Relaxed structures from a DFT study of CoCl2 adsorbed on Si-terminated CoSi2(111) precovered with 3.6 N(CH3)2 per nm²

They can include metastable forms and reference structures, such as a clean host or a free molecule. Learned potentials proposed many of the starting structures, and made any amorphous part.

A slab (C8Cl2Co37H24N4Si72), relaxed in rev-vdW-DF2 with the first 54 atoms held:
147
Lattice="11.3475 0 0 -5.6737 9.8272 0 0 0 27.5" pbc="T T F"
Si 0 2.184 6
Si 3.783 2.184 6
Si 7.565 2.184 6
Si -1.891 5.46 6
Si 1.891 5.46 6
Si 5.674 5.46 6
Si -3.782 8.735 6
Si 0 8.735 6
Si 3.783 8.735 6
Co 1.891 1.092 6.772
Co 5.674 1.092 6.772
Co 9.456 1.092 6.772
Co 0 4.368 6.772
Co 3.783 4.368 6.772
Co 7.565 4.368 6.772
Co -1.891 7.643 6.772
Co 1.891 7.643 6.772
Co 5.674 7.643 6.772
Si 0 0 7.544
Si 3.783 0 7.544
Si 7.565 0 7.544
Si -1.891 3.276 7.544
Si 1.891 3.276 7.544
Si 5.674 3.276 7.544
Si -3.783 6.552 7.544
Si 0 6.552 7.544
Si 3.783 6.552 7.544
Si 1.891 1.092 9.088
Si 5.674 1.092 9.088
Si 9.456 1.092 9.088
Si 0 4.368 9.088
Si 3.783 4.368 9.088
Si 7.565 4.368 9.088
Si -1.891 7.643 9.088
Si 1.891 7.643 9.088
Si 5.674 7.643 9.088
Co 0 0 9.861
Co 3.783 0 9.861
Co 7.565 0 9.861
Co -1.891 3.276 9.861
Co 1.891 3.276 9.861
Co 5.674 3.276 9.861
Co -3.783 6.552 9.861
Co 0 6.552 9.861
Co 3.783 6.552 9.861
Si 0 2.184 10.633
Si 3.783 2.184 10.633
Si 7.565 2.184 10.633
Si -1.891 5.46 10.633
Si 1.891 5.46 10.633
Si 5.674 5.46 10.633
Si -3.782 8.735 10.633
Si 0 8.735 10.633
Si 3.783 8.735 10.633
Si 7.567 0.01 12.196
Si 1.902 3.246 12.176
Si -1.891 3.278 12.195
Si 5.702 3.256 12.182
Si -3.768 6.538 12.176
Si -0.008 6.557 12.18
Si 3.814 6.555 12.175
Si -5.643 9.816 12.18
Si -1.879 9.819 12.176
Co -0.005 2.166 12.948
Co 3.81 2.16 12.94
Co 5.703 5.435 12.937
Co 1.901 5.451 12.881
Co -3.75 8.71 12.944
Co 3.805 8.754 12.938
Co 7.577 2.185 13.004
Co -1.897 5.468 12.983
Co -0.014 8.741 12.979
Si 3.794 4.35 13.65
Si 1.902 7.644 13.634
Si 1.902 1.078 13.679
Si 0.006 4.357 13.663
Si 5.688 7.627 13.67
Si 5.681 1.093 13.772
Si 9.458 1.09 13.773
Si 7.571 4.373 13.775
Si -1.883 7.641 13.78
Si 1.916 5.457 15.121
Si 0.016 2.156 15.248
Si 3.75 2.158 15.23
Si 5.642 5.44 15.219
Si -3.773 8.691 15.22
Si 3.826 8.747 15.229
Si 7.548 2.212 15.305
Si -1.925 5.508 15.283
Si -0.059 8.745 15.283
Co 3.744 4.346 15.936
Co 0.039 4.372 15.95
Co 1.904 7.635 15.898
Co 1.879 1.064 15.977
Co 5.673 7.634 15.967
Co 5.685 1.13 16.157
Co 9.443 1.11 16.188
Co 7.567 4.417 16.176
Co -1.884 7.674 16.218
Si -1.827 3.339 16.539
Si 1.892 9.77 16.497
Si 0.045 6.546 16.614
Si 3.804 6.543 16.636
Si 3.729 0.037 16.705
Si 1.893 3.241 16.733
Si 5.606 3.315 16.665
Si 7.503 6.591 16.711
Si -5.6 9.768 16.707
Co 1.898 5.591 17.535
N 10.356 0.505 18.065
N 4.775 0.599 18.076
N 6.575 3.884 18.089
N -2.849 7.157 18.123
H 7.677 2.087 18.339
H 3.645 8.484 18.307
H 0.15 8.587 18.319
H -0.068 2.388 18.368
H 3.848 2.483 18.384
H -1.77 5.341 18.378
H 5.465 5.684 18.386
H -3.913 8.982 18.418
C -0.507 1.573 18.945
C 7.371 2.967 18.918
C 4.004 9.33 18.898
C -0.137 9.473 18.892
C 4.214 1.629 18.958
Cl 1.852 3.795 18.991
C 5.965 4.899 18.968
C -2.066 6.227 18.956
C -3.435 8.183 19.002
H 6.453 0.123 19.276
H 8.271 3.486 19.286
H -1.154 6.718 19.333
Cl 1.842 6.872 19.385
H 3.14 9.787 19.408
H 3.37 1.225 19.545
H 10.004 1.973 19.541
H 0.258 1.185 19.644
H 5.213 4.432 19.628
H 6.739 5.362 19.599
H -2.653 8.628 19.635
H 4.979 1.978 19.665
H -4.195 7.729 19.665
H 4.693 8.942 19.671
H 6.793 2.638 19.799
H -2.661 5.899 19.827
H -0.728 9.145 19.766

A slab (C8Cl2Co37H24N4Si72), relaxed in rev-vdW-DF2 with the first 54 atoms held:
147
Lattice="11.3475 0 0 -5.6737 9.8272 0 0 0 27.5" pbc="T T F"
Si 0 2.184 6
Si 3.783 2.184 6
Si 7.565 2.184 6
Si -1.891 5.46 6
Si 1.891 5.46 6
Si 5.674 5.46 6
Si -3.782 8.735 6
Si 0 8.735 6
Si 3.783 8.735 6
Co 1.891 1.092 6.772
Co 5.674 1.092 6.772
Co 9.456 1.092 6.772
Co 0 4.368 6.772
Co 3.783 4.368 6.772
Co 7.565 4.368 6.772
Co -1.891 7.643 6.772
Co 1.891 7.643 6.772
Co 5.674 7.643 6.772
Si 0 0 7.544
Si 3.783 0 7.544
Si 7.565 0 7.544
Si -1.891 3.276 7.544
Si 1.891 3.276 7.544
Si 5.674 3.276 7.544
Si -3.783 6.552 7.544
Si 0 6.552 7.544
Si 3.783 6.552 7.544
Si 1.891 1.092 9.088
Si 5.674 1.092 9.088
Si 9.456 1.092 9.088
Si 0 4.368 9.088
Si 3.783 4.368 9.088
Si 7.565 4.368 9.088
Si -1.891 7.643 9.088
Si 1.891 7.643 9.088
Si 5.674 7.643 9.088
Co 0 0 9.861
Co 3.783 0 9.861
Co 7.565 0 9.861
Co -1.891 3.276 9.861
Co 1.891 3.276 9.861
Co 5.674 3.276 9.861
Co -3.783 6.552 9.861
Co 0 6.552 9.861
Co 3.783 6.552 9.861
Si 0 2.184 10.633
Si 3.783 2.184 10.633
Si 7.565 2.184 10.633
Si -1.891 5.46 10.633
Si 1.891 5.46 10.633
Si 5.674 5.46 10.633
Si -3.782 8.735 10.633
Si 0 8.735 10.633
Si 3.783 8.735 10.633
Si 7.604 0.012 12.199
Si 1.906 3.25 12.176
Si 5.707 3.284 12.2
Si 9.462 3.255 12.182
Si -3.768 6.542 12.178
Si 0.002 6.556 12.173
Si 3.82 6.562 12.182
Si -5.653 9.812 12.178
Si -1.884 9.819 12.183
Co 0.002 2.154 12.935
Co 3.815 2.174 12.944
Co -1.892 5.439 12.934
Co 1.91 5.453 12.883
Co -3.779 8.712 12.947
Co 0.019 8.757 12.941
Co 7.583 2.189 12.997
Co 5.703 5.474 12.98
Co 3.824 8.739 12.98
Si 0.004 4.348 13.649
Si 1.904 1.08 13.681
Si 3.797 4.366 13.663
Si -1.876 7.628 13.676
Si 1.907 7.64 13.651
Si 5.693 1.098 13.761
Si 9.469 1.089 13.769
Si 7.574 4.38 13.773
Si 5.689 7.646 13.778
Si 1.861 5.45 15.119
Si 0.038 2.151 15.221
Si 3.775 2.167 15.239
Si -1.86 5.443 15.221
Si -3.772 8.697 15.225
Si -0.025 8.748 15.233
Si 7.605 2.216 15.294
Si 5.708 5.523 15.281
Si 3.855 8.731 15.283
Co 0.01 4.342 15.935
Co 3.745 4.388 15.946
Co 1.879 7.619 15.927
Co 1.919 1.069 15.986
Co -1.867 7.635 15.976
Co 5.704 1.131 16.156
Co 9.461 1.12 16.159
Co 7.563 4.418 16.172
Co 5.69 7.679 16.211
Si 5.612 3.351 16.509
Si 1.899 9.768 16.483
Si 0.065 0.036 16.71
Si 1.879 3.244 16.711
Si -1.832 3.307 16.667
Si -0.02 6.548 16.712
Si -3.707 6.593 16.715
Si 3.752 6.566 16.669
Si -1.937 9.771 16.712
Co 1.924 5.487 17.473
N 4.816 0.601 18.025
N 10.387 0.598 18.102
N 8.515 3.86 18.077
N 6.657 7.149 18.141
H 7.425 2.055 18.307
H 3.808 2.433 18.266
H 0.352 8.721 18.297
H 0.034 2.461 18.392
H 5.586 5.328 18.394
H -1.817 5.707 18.388
H 3.646 8.598 18.363
H -3.642 8.981 18.428
C 4.272 1.66 18.872
C 7.737 2.925 18.898
C -0.122 9.505 18.884
C 3.948 9.485 18.934
C -0.38 1.631 18.975
C -2.238 4.875 18.963
C 5.879 6.216 18.971
C -4.098 8.172 19.017
Cl 2.179 3.884 19.079
Cl 0.673 6.548 19.071
H 8.717 0.15 19.324
H 6.842 3.435 19.29
H 4.964 6.705 19.344
H 6.333 0.226 19.439
H 5.077 2.118 19.47
H 0.436 1.209 19.589
H 3.514 1.256 19.567
H -1.425 4.437 19.567
H -3.003 5.269 19.648
H -0.797 9.03 19.62
H -1.146 2.027 19.657
H -3.32 7.724 19.661
H -4.873 8.606 19.667
H 8.331 2.58 19.764
H 6.47 5.894 19.846
H 4.55 9.159 19.802

A slab (C8Cl2Co37H24N4Si72), relaxed in rev-vdW-DF2 with the first 54 atoms held:
147
Lattice="11.3475 0 0 -5.6737 9.8272 0 0 0 27.5" pbc="T T F"
Si 0 2.184 6
Si 3.783 2.184 6
Si 7.565 2.184 6
Si -1.891 5.46 6
Si 1.891 5.46 6
Si 5.674 5.46 6
Si -3.782 8.735 6
Si 0 8.735 6
Si 3.783 8.735 6
Co 1.891 1.092 6.772
Co 5.674 1.092 6.772
Co 9.456 1.092 6.772
Co 0 4.368 6.772
Co 3.783 4.368 6.772
Co 7.565 4.368 6.772
Co -1.891 7.643 6.772
Co 1.891 7.643 6.772
Co 5.674 7.643 6.772
Si 0 0 7.544
Si 3.783 0 7.544
Si 7.565 0 7.544
Si -1.891 3.276 7.544
Si 1.891 3.276 7.544
Si 5.674 3.276 7.544
Si -3.783 6.552 7.544
Si 0 6.552 7.544
Si 3.783 6.552 7.544
Si 1.891 1.092 9.088
Si 5.674 1.092 9.088
Si 9.456 1.092 9.088
Si 0 4.368 9.088
Si 3.783 4.368 9.088
Si 7.565 4.368 9.088
Si -1.891 7.643 9.088
Si 1.891 7.643 9.088
Si 5.674 7.643 9.088
Co 0 0 9.861
Co 3.783 0 9.861
Co 7.565 0 9.861
Co -1.891 3.276 9.861
Co 1.891 3.276 9.861
Co 5.674 3.276 9.861
Co -3.783 6.552 9.861
Co 0 6.552 9.861
Co 3.783 6.552 9.861
Si 0 2.184 10.633
Si 3.783 2.184 10.633
Si 7.565 2.184 10.633
Si -1.891 5.46 10.633
Si 1.891 5.46 10.633
Si 5.674 5.46 10.633
Si -3.782 8.735 10.633
Si 0 8.735 10.633
Si 3.783 8.735 10.633
Si 7.578 0.003 12.188
Si 1.893 3.249 12.173
Si -1.865 3.279 12.195
Si 5.689 3.262 12.18
Si -0.003 6.538 12.166
Si -3.757 6.566 12.187
Si 3.819 6.562 12.176
Si -5.646 9.82 12.189
Si -1.876 9.81 12.171
Co 3.774 2.156 12.941
Co 1.909 5.452 12.874
Co 5.715 5.451 12.946
Co 0.002 8.707 12.935
Co 0.015 2.161 12.983
Co 7.593 2.198 12.962
Co -1.892 5.472 12.983
Co -3.748 8.745 12.983
Co 3.8 8.753 12.962
Si 5.682 1.078 13.644
Si 3.804 4.358 13.633
Si 0.017 4.366 13.668
Si 1.903 7.63 13.663
Si 5.69 7.644 13.687
Si 1.89 1.085 13.777
Si 9.463 1.099 13.766
Si 7.587 4.369 13.77
Si -1.88 7.651 13.772
Si 1.944 5.441 15.109
Si 3.747 2.151 15.219
Si 7.562 2.196 15.25
Si 5.693 5.445 15.241
Si 0.012 8.674 15.216
Si 0.031 2.153 15.285
Si -1.871 5.511 15.274
Si 3.776 8.747 15.258
Si -3.707 8.763 15.277
Co 5.669 1.085 15.919
Co 3.812 4.367 15.912
Co 0.045 4.411 15.957
Co 1.901 7.574 15.97
Co 5.675 7.666 15.984
Co 1.87 1.096 16.221
Co 9.419 1.13 16.161
Co 7.589 4.377 16.185
Co -1.869 7.683 16.21
Si -1.817 3.353 16.53
Si 1.818 9.779 16.531
Si 1.93 3.318 16.589
Si 7.516 6.602 16.565
Si 3.862 0.049 16.703
Si 5.595 3.224 16.657
Si 3.83 6.546 16.698
Si 5.648 9.781 16.72
Si 0.07 6.508 16.804
Co 1.907 5.378 17.565
N 6.64 3.743 18.048
N 2.857 0.585 18.115
N 10.295 0.637 18.065
N -0.986 7.174 18.121
H 7.677 1.903 18.263
H 0.2 2.337 18.299
H 3.874 2.435 18.386
H -2.096 5.383 18.39
H 5.752 5.639 18.378
H -3.778 8.536 18.382
H 3.384 8.776 18.395
H 0.214 8.917 18.409
C -0.531 1.754 18.862
C 7.273 2.713 18.882
C 6.169 4.805 18.946
C 3.346 1.675 18.978
C -1.742 6.243 18.975
Cl 3.4 6.424 18.97
C -0.295 8.142 18.998
C -3.504 9.428 18.96
C 3.867 9.578 18.955
H -1.345 2.424 19.174
H 1.263 0.042 19.395
Cl 1.039 4.486 19.433
H -2.611 6.763 19.411
H 8.764 0.326 19.488
H 2.506 2.17 19.489
H 8.088 3.171 19.467
H 7.013 5.177 19.55
H 6.536 2.288 19.589
H 5.392 4.42 19.629
H 0.456 7.612 19.61
H 4.041 1.268 19.736
H -1.017 8.624 19.673
H 4.536 9.126 19.71
H -0.046 1.383 19.783
H -1.094 5.867 19.782
H -2.857 9.124 19.801

A slab (C8Cl2Co37H24N4Si72), relaxed in rev-vdW-DF2 with the first 54 atoms held:
147
Lattice="11.3475 0 0 -5.6737 9.8272 0 0 0 27.5" pbc="T T F"
Si 0 2.184 6
Si 3.783 2.184 6
Si 7.565 2.184 6
Si -1.891 5.46 6
Si 1.891 5.46 6
Si 5.674 5.46 6
Si -3.782 8.735 6
Si 0 8.735 6
Si 3.783 8.735 6
Co 1.891 1.092 6.772
Co 5.674 1.092 6.772
Co 9.456 1.092 6.772
Co 0 4.368 6.772
Co 3.783 4.368 6.772
Co 7.565 4.368 6.772
Co -1.891 7.643 6.772
Co 1.891 7.643 6.772
Co 5.674 7.643 6.772
Si 0 0 7.544
Si 3.783 0 7.544
Si 7.565 0 7.544
Si -1.891 3.276 7.544
Si 1.891 3.276 7.544
Si 5.674 3.276 7.544
Si -3.783 6.552 7.544
Si 0 6.552 7.544
Si 3.783 6.552 7.544
Si 1.891 1.092 9.088
Si 5.674 1.092 9.088
Si 9.456 1.092 9.088
Si 0 4.368 9.088
Si 3.783 4.368 9.088
Si 7.565 4.368 9.088
Si -1.891 7.643 9.088
Si 1.891 7.643 9.088
Si 5.674 7.643 9.088
Co 0 0 9.861
Co 3.783 0 9.861
Co 7.565 0 9.861
Co -1.891 3.276 9.861
Co 1.891 3.276 9.861
Co 5.674 3.276 9.861
Co -3.783 6.552 9.861
Co 0 6.552 9.861
Co 3.783 6.552 9.861
Si 0 2.184 10.633
Si 3.783 2.184 10.633
Si 7.565 2.184 10.633
Si -1.891 5.46 10.633
Si 1.891 5.46 10.633
Si 5.674 5.46 10.633
Si -3.782 8.735 10.633
Si 0 8.735 10.633
Si 3.783 8.735 10.633
Si 7.608 -0.001 12.198
Si 1.89 3.249 12.172
Si -1.87 3.26 12.183
Si 5.712 3.284 12.198
Si -3.762 6.54 12.186
Si -0.002 6.532 12.171
Si 3.822 6.561 12.186
Si -5.645 9.803 12.187
Si -1.891 9.806 12.179
Co 0.003 2.149 12.943
Co 3.794 2.178 12.915
Co 1.906 5.448 12.886
Co 0.015 8.721 12.922
Co 7.603 2.188 12.979
Co -1.889 5.435 12.955
Co 5.708 5.471 12.984
Co -3.774 8.708 12.971
Co 3.824 8.739 12.988
Si 5.681 1.082 13.622
Si 3.798 4.362 13.644
Si 1.905 1.077 13.699
Si 0.006 4.34 13.676
Si -1.873 7.628 13.696
Si 1.906 7.638 13.652
Si 9.476 1.089 13.783
Si 7.577 4.373 13.778
Si 5.697 7.648 13.798
Si 1.857 5.45 15.115
Si 0.045 2.15 15.238
Si 3.759 2.178 15.225
Si -0.032 8.733 15.244
Si 7.641 2.217 15.281
Si -1.851 5.433 15.251
Si 5.719 5.5 15.287
Si -3.726 8.722 15.285
Si 3.853 8.746 15.295
Co 5.696 1.116 15.876
Co 3.757 4.406 15.911
Co 1.889 7.623 15.924
Co 1.922 1.07 16.01
Co 0.021 4.341 15.973
Co -1.862 7.626 15.998
Co 9.476 1.121 16.179
Co 7.565 4.396 16.169
Co 5.692 7.677 16.207
Si 5.594 3.27 16.497
Si 1.846 9.801 16.484
Si 3.762 6.58 16.637
Si 0.07 0.032 16.738
Si 1.926 3.234 16.733
Si -1.833 3.307 16.703
Si -3.723 6.569 16.708
Si 0 6.564 16.754
Si 3.833 0.078 16.876
Co 1.971 5.48 17.441
N 10.38 0.59 18.127
N 8.478 3.854 18.096
N 6.594 7.068 18.119
H 7.43 2.02 18.311
H 5.507 5.248 18.34
H -1.857 5.701 18.421
H 3.622 8.597 18.357
H -3.633 8.825 18.418
H 0.147 2.379 18.455
N 4.129 0.242 18.608
H 0.394 9.229 18.565
C 7.684 2.912 18.897
C 5.802 6.128 18.925
C 3.908 9.484 18.936
C -0.426 1.63 19.016
Cl 2.587 3.919 18.988
C -2.292 4.872 18.991
Cl 0.674 6.583 19.014
C -4.182 8.085 19.005
H 2.293 1.15 19.057
H 6.748 3.39 19.232
H 8.664 0.152 19.292
H 4.888 6.62 19.297
C -0.315 9.682 19.268
C 3.209 0.826 19.561
H 10.107 2.135 19.553
H -1.492 4.434 19.614
H 6.373 8.583 19.583
H 5.84 0.737 19.738
H 8.279 5.271 19.659
H -3.475 7.622 19.719
H 0.239 1.175 19.772
H 8.241 2.602 19.799
H 6.382 5.793 19.803
H 4.478 9.159 19.825
H 3.659 1.708 20.051
H -0.513 8.942 20.066
H 2.959 0.098 20.36

A slab (C8Co36H24N4Si72), relaxed in rev-vdW-DF2 with the first 54 atoms held:
144
Lattice="11.3475 0 0 -5.6737 9.8272 0 0 0 27.5" pbc="T T F"
Si 0 2.184 6
Si 3.783 2.184 6
Si 7.565 2.184 6
Si -1.891 5.46 6
Si 1.891 5.46 6
Si 5.674 5.46 6
Si -3.782 8.735 6
Si 0 8.735 6
Si 3.783 8.735 6
Co 1.891 1.092 6.772
Co 5.674 1.092 6.772
Co 9.456 1.092 6.772
Co 0 4.368 6.772
Co 3.783 4.368 6.772
Co 7.565 4.368 6.772
Co -1.891 7.643 6.772
Co 1.891 7.643 6.772
Co 5.674 7.643 6.772
Si 0 0 7.544
Si 3.783 0 7.544
Si 7.565 0 7.544
Si -1.891 3.276 7.544
Si 1.891 3.276 7.544
Si 5.674 3.276 7.544
Si -3.783 6.552 7.544
Si 0 6.552 7.544
Si 3.783 6.552 7.544
Si 1.891 1.092 9.088
Si 5.674 1.092 9.088
Si 9.456 1.092 9.088
Si 0 4.368 9.088
Si 3.783 4.368 9.088
Si 7.565 4.368 9.088
Si -1.891 7.643 9.088
Si 1.891 7.643 9.088
Si 5.674 7.643 9.088
Co 0 0 9.861
Co 3.783 0 9.861
Co 7.565 0 9.861
Co -1.891 3.276 9.861
Co 1.891 3.276 9.861
Co 5.674 3.276 9.861
Co -3.783 6.552 9.861
Co 0 6.552 9.861
Co 3.783 6.552 9.861
Si 0 2.184 10.633
Si 3.783 2.184 10.633
Si 7.565 2.184 10.633
Si -1.891 5.46 10.633
Si 1.891 5.46 10.633
Si 5.674 5.46 10.633
Si -3.782 8.735 10.633
Si 0 8.735 10.633
Si 3.783 8.735 10.633
Si 7.561 0.015 12.195
Si 1.896 3.255 12.18
Si 5.702 3.258 12.183
Si 9.446 3.279 12.193
Si -3.774 6.538 12.173
Si -0.008 6.561 12.188
Si 3.804 6.561 12.181
Si -5.653 9.816 12.174
Si -1.88 9.821 12.173
Co -0.016 2.167 12.94
Co 3.809 2.164 12.93
Co 5.698 5.438 12.929
Co 1.9 5.456 12.901
Co -3.754 8.71 12.93
Co 3.793 8.763 12.944
Co 7.573 2.184 13.021
Co -1.904 5.469 12.978
Co -0.013 8.747 12.98
Si 3.794 4.354 13.65
Si 1.897 1.076 13.652
Si -0.001 4.362 13.66
Si 1.897 7.645 13.657
Si 5.684 7.633 13.658
Si 5.673 1.097 13.779
Si 9.454 1.096 13.787
Si 7.565 4.377 13.778
Si -1.885 7.645 13.77
Si -0.006 2.163 15.233
Si 3.74 2.162 15.21
Si 1.902 5.465 15.177
Si 5.639 5.45 15.211
Si -3.779 8.692 15.203
Si 3.813 8.765 15.236
Si 7.537 2.215 15.321
Si -1.942 5.513 15.28
Si -0.066 8.759 15.283
Co 1.863 1.065 15.939
Co -0.008 4.384 15.948
Co 3.764 4.355 15.946
Co 5.661 7.64 15.948
Co 1.889 7.665 15.946
Co 5.66 1.14 16.182
Co 9.443 1.121 16.235
Co 7.551 4.424 16.182
Co -1.889 7.68 16.199
Si 1.882 9.79 16.54
Si -1.847 3.347 16.559
Si 1.879 3.287 16.576
Si 0.084 6.531 16.585
Si 3.757 6.543 16.582
Si 3.703 0.04 16.68
Si 5.601 3.32 16.669
Si 7.492 6.603 16.695
Si -5.597 9.762 16.689
N 10.421 0.542 18.089
N 4.676 0.634 18.102
N 6.561 3.892 18.103
N -2.862 7.176 18.115
H 7.655 2.092 18.359
H 0.174 2.343 18.354
H 3.57 2.436 18.366
H -1.793 5.36 18.379
H 5.464 5.696 18.373
H 3.672 8.553 18.361
H 0.079 8.651 18.375
H -3.902 9.015 18.393
C -0.372 1.599 18.945
C 7.337 2.968 18.939
C 4.059 9.395 18.947
C -0.226 9.539 18.944
C 4.067 1.66 18.961
C 5.963 4.92 18.967
C -2.098 6.243 18.954
C -3.461 8.2 18.984
H 6.351 0.215 19.328
H 8.231 3.48 19.332
H -1.193 6.738 19.343
H 8.891 0.059 19.467
H -1.188 2.103 19.491
H 3.312 1.2 19.627
H 4.835 2.128 19.595
H 5.211 4.465 19.639
H 6.739 5.386 19.592
H -4.253 7.753 19.614
H 0.323 1.161 19.688
H -2.695 8.625 19.65
H 4.756 9.002 19.712
H 6.738 2.63 19.805
H -2.703 5.917 19.82
H -0.824 9.216 19.816
